At the r2SCAN on HSE06 geometries level, a boron-on-nitrogen antisite neighboring interstitial hydrogen in hexagonal boron nitride (at the measured lattice, charge 0, spin 1/2, about Cs symmetry, nucleus: B with 1 H at 1.24 Å and 3 B at 1.59 to 1.69 Å, part of the defect and with the most spin) shows a quadrupole coupling eQVzz/h of ¹¹B of -3.58 MHz and a net spin on the atom (in its Voronoi cell) of 0.412 electrons.